Simulation summary

We ran r²SCAN+rVV10 on an S atom (bonded to H and C, and to Ta of the surface) of intact adsorbed BuSH on clean, distorted cubic TaN(100) surface (coverage 0.65 per nm²) (remark: the thin slab distorts; the surface is metastable, as it has a lower form) and found that its sulfur–hydrogen bond length is 1.35 Å, its sulfur–carbon bond length is 1.83 Å, its sulfur–tantalum bond distance to the surface is 2.63 Å and its height above the topmost non-hydrogen atom of the adsorbate-free surface is 2.0 Å.